Calculated properties

1.4×10²¹ cm⁻³ Mg-doped GaAlAs$_{2}$ (P-4m2 host, Ga-site dopant fraction 12.5%), ordered alloy, periodically repeated neutral dopants, lattice constants fixed at the undoped r2SCAN values, no SOC | TASK on r2SCAN geometries (remark: the same calculation in HSE06 missed its lab check) | hole conductivity effective mass 0.557 m_0 | Drude plasma frequency 1.84 eV
GaAlAs$_{2}$ in the P-4m2 structure with 6.25% substitution of Al by Mg (6.8×10²⁰ cm⁻³), ordered alloy, periodically repeated neutral dopants, lattice constants fixed at the undoped r2SCAN values, no SOC | TASK on r2SCAN geometries (remark: the same calculation in HSE06 missed its lab check) | hole conductivity effective mass 0.501 m_0 | Drude plasma frequency 1.37 eV
2H-MoS$_{2}$ (space group P63/mmc) with N replacing 1.56% of the S atoms (5.8×10²⁰ cm⁻³), bulk layered structure, periodically repeated neutral impurities, r2SCAN+rVV10 lattice of the pure host, spin-orbit coupling not included | TASK on r2SCAN+rVV10 geometries (remark: the same calculation in HSE06 missed its lab check; the mass is rough, as the band is strongly mixed) | hole conductivity effective mass 0.969 m_0 | Drude plasma frequency 0.906 eV
BAs (F-43m) with Si on 1.56% of the As sites (5.7×10²⁰ cm⁻³), periodic array of neutral dopants, at the undoped r2SCAN lattice, no spin-orbit coupling | LAK on r2SCAN geometries (remark: the same calculation in HSE06 missed its lab check) | hole conductivity effective mass 0.345 m_0 | Drude plasma frequency 1.51 eV
2H-MoSe$_{2}$ (space group P63/mmc) with P replacing 1% of the Se atoms (3.2×10²⁰ cm⁻³), bulk layered structure, periodically repeated neutral impurities, r2SCAN+rVV10 lattice of the pure host, spin-orbit coupling not included | TASK on r2SCAN+rVV10 geometries (remark: the same calculation in HSE06 missed its lab check; the mass is rough, as the band is strongly mixed) | hole conductivity effective mass 1.02 m_0 | Drude plasma frequency 0.662 eV
AlP (space group F-43m) doped with 7.6×10²⁰ cm⁻³ Mg occupying 3.12% of the Al sublattice, neutral dopants in a periodic supercell, undoped r2SCAN lattice parameters, without SOC | r²SCAN (remark: the same calculation in HSE06 missed its lab check) | hole conductivity effective mass 0.691 m_0 | Drude plasma frequency 1.23 eV
InAlP2 (P-4m2) with Be on 6.25% of the Al sites (6.8×10²⁰ cm⁻³), ordered alloy, periodic array of neutral dopants, at the undoped r2SCAN lattice, no spin-orbit coupling | r²SCAN (remark: the same calculation in HSE06 missed its lab check) | hole conductivity effective mass 0.675 m_0 | Drude plasma frequency 1.18 eV